Ba3Ir4Sn4 (No. 217)
functional: r2SCAN
ħω_p: 2.5 eV
root-mean-square Fermi velocity: 0.31 ×10⁶ m/s
sum of the spin-up and spin-down DOS at the Fermi energy: 0.65 per eV per atom
electron-phonon interaction constant λ_el-ph: 0.47
electron-phonon coupling parameter for transport: 0.45
phonon energy ħω where cumulative λ_tr(ω) reaches λ_tr/2: 11 meV